Simulation summary

As measured, GaN (P63mc) has a Debye temperature of 600 K (wurtzite). Within PBE, wurtzite gallium mononitride is found to have an elastic Debye temperature θD of 609.8 K.